First-principles data

## YScO3 (Pnma)
SCAN+rVV10 results
remark: doubtful: it includes the strain energy of another functional's geometry
formation energy: -4.0 eV/atom

## tetragonal TiVAs (#129), (100) surface, 5.3 Å thin film
GGA-PBEsol results
WF: 4.1 eV

## rhombohedral CsRb₂BiF₆ (#146), zirconium substituting for bismuth (Zr_Bi), 1/4 substitution
DFT-LDA results
computed maximum gap around the Fermi energy: 4.558 eV
computed E_LUMO − E_HOMO: 0.000 eV

## cubic FeIr₃ (#221), tin substituting for iron (Sn_Fe), 1/8 substitution
PBEsol+DMFT results
long-time d-shell moment in the paramagnet (maximum over sites): 1.240 μB
highest instantaneous on-site magnetic moment of the d electrons: 2.160 μB